Formula	Symmetry	Method	⟨d_NN⟩ (In site, 4-fold coordination) [angstrom]
Ga2In2AsSb3	Pm, no. 6	r2SCAN	2.751
In4PAs2Sb	Cm, no. 8	PBE	2.705
ZnIn2Se2Te2	C2, no. 5	PBEsol	2.708